compound  space group  theory  remark  formation energy per atom [eV/atom]
ordered Cd0.8Hg0.2S0.6Te0.4  Cm  DFT (PBEsol)  -  -0.44
GeSi12C  R3m  MACE-MPA-0 (machine-learned potential)  -  0.14
Ba2C2I  C2/c  SevenNet-0 (machine-learned potential)  doubtful: it relaxed to a cell whose proportions differ from the given one's by over 8%  -0.84
ordered TiTe1.25S0.75  Cm  r2SCAN+D3(BJ)  -  -1.10